r²SCAN gives Zn2Si2AsP3 (C2, no. 5) a volume of 19.5 A^3/atom.